With DFT (r2SCAN), we obtain for YSc₂Pt (Cmcm) a R(450 nm) of 43 %, a R(550 nm) of 46 %, a R(633 nm) of 50 % and a R(650 nm) of 51 %.
Calculations on MnPd₄PtAs (P4/mmm) with DFT (r2SCAN) yield an elastic constant C11 of 235 GPa, an elastic constant C12 of 143 GPa, an elastic constant C13 of 132 GPa, an elastic constant C33 of 243 GPa, an elastic constant C44 of 73.1 GPa and an elastic constant C66 of 84.1 GPa.
Calculations on ZnFe₃O(PO₄)₃ (P2₁/m) with r2SCAN+U yield a hull distance of 40 meV atom⁻¹ and a crystallographic density Dx of 3.83 g/cm^3.
With r2SCAN+rVV10, we obtain for AuGeTe₃ (C2/m) an interband ε2 at 0.5 eV of 9.1, an interband ε2 at 0.75 eV of 11, an interband ε2 at 1 eV of 16, an interband ε2 at 1.25 eV of 16, an interband ε2 at 1.5 eV of 17 and an interband ε2 at 2 eV of 15.
With DFT (r2SCAN), we obtain for ScIn₂Sn (P4/mmm) a DOS(EF) (with SOC) of 0.45 per eV per atom.
Calculations on SrAuSn (Pnma) with DFT (r2SCAN) yield a resistivity × MFP, worst axis of 116 ×10⁻¹⁶ Ω m².
Calculations on AcPdBr (P3̄m1) with r2SCAN+rVV10 yield a Pd–Pd nearest-neighbor distance of 2.68 angstrom, a first-neighbor distance r(Pd–Ac) of 3.09 angstrom and a first-neighbor distance r(Ac–Br) of 3.23 angstrom.
Calculations on Ca₄As₃ (Pbam) with r2SCAN+rVV10 yield a shear modulus of 30.5 GPa, a modulus of elasticity in tension of 75.0 GPa, a Poisson's ratio (μ) of 0.23, a crystallographic density Dx of 3.58 g/cm^3, a bulk modulus of 45.4 GPa and a universal elastic anisotropy index of 0.14.
With r2SCAN+rVV10, we obtain for CsAgPu₂S₄ (Cmcm) a Pu 5f-band center vs. VBM (occupied states) of -1.15 eV, an electron occupation of the 3p subshell per sulfur atom of 4.7 and a S 3p-band center vs. VBM (occupied states) of -3.36 eV.
Calculations on YPt₂In₇ (I4/mmm) with DFT (r2SCAN) yield an interband ε2 at 3 eV of 11 and an interband ε2 at 5 eV of 5.2.
With r2SCAN+U, we obtain for TlHgCrF₆ (P312) a net magnetic moment μ of 0.00 μB per atom.
Calculations on BaZn2H6 (C2/m) with DFT (r2SCAN) yield an electron effective mass mn* (density of states) of 0.41 m0, a CB effective density of states at 300 K of 6.7e+18 cm⁻³, an energy of the next conduction band above the lowest one of 1.57 eV, a hole effective mass of 0.80 m0, an effective hole mass for density of states calculations of 1.6 m0 and a hole effective density of states (Nv) at 300 K of 5.1e+19 cm⁻³.
With hybrid DFT (HSE06), we obtain for Y2FeAlO6 (P21/c) a calculated energy band gap of 3.83 eV.
Calculations on Sc₆Ni₂Pd (Immm) with DFT (r2SCAN) yield a partial DOS of Sc 3d states at EF per eV and Sc atom of 0.92, a partial DOS of Ni 3d states at EF per eV and Ni atom of 0.30 and a partial DOS of Pd 4d states at EF per eV and Pd atom of 0.11.
With DFT (r2SCAN), we obtain for Ag2(NH3)(N5)2 (P21/c) an electron m* at 12° relative to the c axis of 9.8 m0, an electron effective mass along b of 16 m0 and a mn* at 12° to the bc-plane normal of 26 m0.
With r2SCAN+rVV10, we obtain for Ge₄SiSe₆ (Cc) an electron effective mass mn* (density of states) of 4.7 m0, a CB effective density of states at 300 K of 2.6e+20 cm⁻³, an energy of the next conduction band above the lowest one of 0.00 eV, a hole effective mass of 0.85 m0, an effective hole mass for density of states calculations of 2.2 m0 and a hole effective density of states (Nv) at 300 K of 8.4e+19 cm⁻³.